model 2 of the a-SiO₂/a-InGaZnO₄ interface with a nearby O vacancy and added S, 1.7 Å deep in a-SiO₂, measured from interface 1 by HISS (remark: one site in one model; a nearby site is lower; a lower state of another sort isn't counted; includes a wider rearrangement of the stack; not checked against measurements) -> energy released on binding a free S atom, with the defect in charge state +1 both before and after 4.06 eV